First-principles data

LC-ωPBE-D3(BJ)/SMD//B3LYP-D4 predicts that the aqueous-phase hydrolysis of the Ge-O linkage by H3O⁺ in the GeCl2(OH)-OGeH3 cluster representing GeO2 (3 additional explicit water molecules, 1 M etchant, associative mechanism) (remark: this method missed its lab check) has a ΔG_PC relative to isolated reactants (T = 25 °C) of 36.0 kJ/mol.
r2SCAN-D4/SMD//B3LYP-D4 predicts that aqueous-phase scission of the germanium–silicon bond in Ge(SiH3)(OH)2-SiH3 (a molecular model for SiGe) by the HF2⁻ ion (no further explicit waters, etchant at 1 mol/L, associative path) (remark: this method missed its lab check; with so few waters the separated reactants lie too high, so the etchant seems too reactive) has a ΔG_PC relative to isolated reactants (T = 25 °C) of -40.7 kJ/mol.
LC-ωPBE-D3(BJ)/SMD//B3LYP-D4 gives aqueous-phase scission of the silicon–oxygen bond in Si(OSiH3)2(OH)-OSiH3 (a molecular model for SiO2) by the HF2⁻ ion (3 additional explicit water molecules, 1 M etchant, associative mechanism) (remark: this method missed its lab check) a ΔG_PC relative to isolated reactants (T = 25 °C) of 30.1 kJ/mol.
PBE0-D3(BJ)/SMD//B3LYP-D4 predicts that aqueous-phase scission of the silicon–oxygen bond in Si(OSiH3)F2-OSiH3 (a molecular model for SiO2) by the HF2⁻ ion (3 additional explicit water molecules, 1 M etchant, associative mechanism) (remark: this method missed its lab check) has a ΔG_PC relative to isolated reactants (T = 25 °C) of 2.8 kJ/mol.
ωB97M-V/C-PCM//B3LYP-D4 predicts that the wet-etch reaction in which aqueous HF2⁻ breaks the Si-Si bond of silicon modeled as a SiH2(OH)-Si(SiH3)3 cluster (3 additional explicit water molecules, 1 M etchant, associative mechanism) (remark: this method missed its lab check) has a ΔG_PC relative to isolated reactants (T = 25 °C) of -95.0 kJ/mol.
PBE0-D3(BJ)/SMD//B3LYP-D4 predicts that the aqueous cleavage of the Ge-H bond of Ge(OH)3-H by OH⁻ (3 further explicit waters, etchant at 1 mol/L, associative path) (remark: this method missed its lab check) has a ΔG_PC relative to isolated reactants (T = 25 °C) of -7.9 kJ/mol.
PBE0-D3(BJ)/SMD//B3LYP-D4 predicts that the aqueous cleavage of the Si-N bond of Si(OH)2F-NHSiH3 (a cluster model of silicon nitride) by F⁻ (3 further explicit waters, etchant at 1 mol/L, associative path) (remark: this method missed its lab check) has a ΔG_PC relative to isolated reactants (T = 25 °C) of -16.8 kJ/mol.
r2SCAN-D4/SMD//B3LYP-D4 gives the aqueous cleavage of the Si-N bond of Si(OPO(OH)2)(OH)2-NHSiH3 (a cluster model of nitride in phosphoric acid) by acid hydrolysis with H3O⁺ (3 further explicit waters, etchant at 1 mol/L, associative path) (remark: this method missed its lab check) a ΔG_PC relative to isolated reactants (T = 25 °C) of -57.4 kJ/mol.
r2SCAN-D4/SMD//B3LYP-D4 gives hydrolytic scission by liquid water of the silicon–oxygen bond in SiF3-OPO(OH)2 (a cluster representing phosphorus-doped silica glass) (associative reaction in pure water with 3 more waters included explicitly) (remark: this method missed its lab check) a ΔG_PC relative to isolated reactants (T = 25 °C) of -45.3 kJ/mol.
LC-ωPBE-D3(BJ)/SMD//B3LYP-D4 gives the aqueous reaction Si(NH2)3-NHSiH3 + HF + HCl (Si–N cleavage, silicon nitride cluster model) (3 additional explicit water molecules, 1 M preassociated etchant, associative pathway) (remark: this method missed its lab check) a ΔG_PC relative to isolated reactants (T = 25 °C) of -148.9 kJ/mol.
LC-ωPBE-D3(BJ)/SMD//B3LYP-D4 gives the aqueous cleavage of the Si-O bond of Si(OH)F2-OSiH3 (a cluster model of SiO2) by H2O2 (keeping its O-O bond) (3 further explicit waters, etchant at 1 mol/L, associative path) (remark: this method missed its lab check) a ΔG_PC relative to isolated reactants (T = 25 °C) of 56.5 kJ/mol.
ωB97M-V/SMD//B3LYP-D4 predicts that the aqueous cleavage of the Si-O bond of Si(OSiH3)F2-OSiH3 (a cluster model of SiO2) by water (helped by H2SO4) (3 further explicit waters, etchant at 1 mol/L, its parts already together, associative path) (remark: this method missed its lab check) has a ΔG_PC relative to isolated reactants (T = 25 °C) of 46.0 kJ/mol.
ωB97M-V/C-PCM//B3LYP-D4 predicts that the aqueous cleavage of the In-As bond of InCl2(H2O)-AsH2 (a cluster model of InAs) by H3PO4 (3 further explicit waters, etchant at 1 mol/L, a path on which the metal first binds the new group) (remark: this method missed its lab check; includes the metal's uptake of water; the metal may hold too few waters) has a ΔG_PC relative to isolated reactants (T = 25 °C) of 24.1 kJ/mol.
ωB97M-V/SMD//B3LYP-D4 predicts that the bond-breaking attack of water aided by F⁻ on the Si–Si bond of the Si model cluster SiH(SiH3)2-SiH3 in aqueous solution (3 additional explicit water molecules, 1 M etchant, associative mechanism) (remark: this method missed its lab check) has a ΔG_PC relative to isolated reactants (T = 25 °C) of -28.1 kJ/mol.
LC-ωPBE-D3(BJ)/SMD//B3LYP-D4 predicts that the oxidation of the Ge-Si bond in the SiGe cluster model Ge(SiH3)(OH)2-SiH3 by aqueous peracetic acid (3 additional explicit water molecules, 1 M etchant, stepwise oxidation) (remark: this method missed its lab check) has a ΔG_PC relative to isolated reactants (T = 25 °C) of -439.5 kJ/mol.
LC-ωPBE-D3(BJ)/SMD//B3LYP-D4 gives the aqueous cleavage of the Ge-Sn bond of Ge(OH)3-SnH3 (a cluster model of GeSn) by OH⁻ (3 further explicit waters, etchant at 1 mol/L, associative path) (remark: this method missed its lab check) a ΔG_PC relative to isolated reactants (T = 25 °C) of 16.1 kJ/mol.